Simulation summary

With r2SCAN+U, we obtain for the (11-1) surface of Na2Mn(SO4)2 (space group C2/c) (ending in half a plane of O over MnO3) a surface energy of 0.48 J/m2. Calculations on Sc on Mg's site in rutile MgF2 (space group P42/mnm) with DFT-HSE06 yield an emission bandwidth at 300 K for hole capture by a center of charge 0 of 0.83 eV. With DFT-r2SCAN, we obtain for a neutral titanium vacancy (V_Ti) in TaTiC2 (space group R-3m) (Ti-rich chemical potentials) a defect formation energy without geometry optimisation of 6.90 eV and a ΔM_net of 0.0 μ_B. With DFT-r2SCAN, we obtain for C on Si's site next to interstitial O in 4H-SiC (space group P63mc) (remark: C_Si–O_i(+3) can rearrange into a lower defect; the host may rearrange around C_Si–O_i(+3); C_Si–O_i can rearrange into a lower defect) a metastable E(3+/2+) - E_VBM of -0.16 eV. With DFT-r2SCAN, we obtain for the Ag2Eu3(1 1 0) surface (space group P4/mbm) (Eu termination above Ag) a work function of 2.84 eV. Calculations on Ag3InP2O8 (space group C2/m) with DFT-r2SCAN yield a formation energy of -1.67 eV atom⁻¹. Calculations on the Zn2CaF6(10-10) surface (space group P-31m) (a half-occupied layer of CaF2 termination above Zn, from the bulk band edges) with DFT-r2SCAN yield a CBM depth below vacuum of 2.62 eV. Calculations on Se vacancy in Cu3PSe3S (space group Cm) (site 4b at 0.14 0.26 0.26, in the growth that favours it most) with r2SCAN with HSE06 band edges (remark: further charges may be stable) yield a defect formation energy with EF halfway between the VBM and CBM of 1.15 eV. With DFT-r2SCAN, we obtain for a random alloy of Zr2InN0.25C0.75 (space group P63/mmc) an average Zr–N bond length of 2.28 angstrom and an average Zr–C bond length of 2.30 angstrom. With DFT-r2SCAN, we obtain for a dilute W solute in Ni3PtSi4 (space group P21/m) (remark: it replaces Pt; with a chemical potential of -1.3 eV for the replaced atom) a dissolution energy from the elemental solute of 0.61 eV. With DFT-r2SCAN, we obtain for the W2ScCuO8(0 1 0) surface (space group P-1) (a half-occupied layer of Cu termination above O, from the bulk band edges) an E_vac − E_VBM of 5.68 eV. Calculations on a magnesium atom occupying an aluminum lattice site (Mg_Al) in Al2Ca4Si2O11 (space group C2) (at the defect's most favorable μ limit) with r2SCAN with HSE06 band edges (remark: further charges may be stable) yield a defect formation energy with EF halfway between the VBM and CBM of -0.43 eV. Calculations on Mg on In's site in Cu2InAlSe4 (space group I-4) (in the growth that favours it most) with r2SCAN with HSE06 band edges yield a defect formation energy with EF halfway between the VBM and CBM of 0.13 eV. With DFT-r2SCAN, we obtain for a dilute Bi impurity in ε-SnCu3 (space group Pmmn) (remark: it replaces Sn; with a chemical potential of 0.0 eV for the replaced atom) a dissolution energy from the elemental solute of 0.89 eV. Calculations on the SnMgCu2Te4(0 0 1) surface (space group I-42m) (a half-occupied layer of Cu termination above 2 Te) with r2SCAN+rVV10 yield a surface energy of 0.41 J/m2. Calculations on the (1 1 0) face of LaTaON2 (lanthanum tantalum oxynitride) (space group Fmmm) (ON termination above La2Ta2N2, from the bulk band edges) with DFT-r2SCAN yield a CBM depth below vacuum of 3.70 eV.